Compound & Space group & Theory & Mean atomic volume [Å³ per atom] \\
\hline
As$_2$CsKMg$_2$ & P4mm, no. 99 & DFT-LDA & 27 \\